Computed values

Compound & Space group & System & Method & Result \\
\hline
BN$_{2}$Rb$_{3}$ & R-3c & gap: HSE06, wavelength: 589, thickness: 500 & an independent-particle absorption spectrum (r2SCAN, shifted to HSE06's gap) & calculated height of the onset of absorption above the band gap 1.01 eV; spread of the onset of absorption between polarisations 0.06 eV; absorption coefficient at 589 nm 0.00 per μm; limiting solar efficiency of a film 500 nm thick 2.0 %; refractive index at 589 nm 1.90; birefringence at 589 nm 0.136 \\
Br$_{2}$O$_{2}$Pb$_{3}$ & Pnma & - & r2SCAN+rVV10 & hole mass in the heaviest direction 6.83 mₑ; holes' distance to the next band at their edge 0.08 eV; electrons' least distance to the next band, among the states near their edge 0.00 eV; holes' least distance to the next band, among the states near their edge 0.00 eV; distance from the electrons' edge to the other spin's 0.00 eV; distance from the holes' edge to the other spin's 0.00 eV \\